DFT results

crystal & system & method & remark & mean length of the stretching bonds [Å] \\
\hline
Q³ α-cristobalite SiO$_{2}$(101) surface (4.9 SiOH nm⁻²) & band of the Si-O stretch of OH bonded to Si (mixed with the bend of OH bonded to Si; motion of the slab's own bonds; the higher in wavenumber of 2 such; 2 modes per cell) at the reacting site after the step O-SiMe3* + AlMe2(OiPr) → O-AlMe(OiPr)* + SiMe4 (earlier: SiMe3(NMe2) binds at O-H and loses NMe2 as HNMe2), cell covering 1.6 square nanometres & PBEsol & the product may have lower forms & 1.617 \\